At the r²SCAN+rVV10 level, the removal of one surface atom as SiHCl2(g) on Si(110):H with one H on every top-layer Si atom, after uptake of 1.6 HCl per nm² (lateral cell area of 1.25 nm²) (remark: not checked against measurements; a rebuilt layer, which a real surface needn't reach; an upper bound) shows a removal energy of the most easily removed site found, with surface species providing any ligands of 3.00 eV.